Simulation summary

We ran rev-vdW-DF2 on NiHCl* + H* → NiCl* + H2* on Al-terminated Ni2Al3(10-11) (remark: the saddle is only one stage's, and another may be higher; DFT didn't follow the whole path) and found that its Ni-H bond length in the transition state (breaking bond) is 1.52 Å, its transition-state H–H distance for the bond being formed is 1.25 Å, its ν‡ (magnitude of the imaginary frequency, fixed slab) is 977 cm-1, its transition-state net Bader charge of the adsorbate is -2.62 e and its change in forward activation energy on including zero-point energy is -0.06 eV.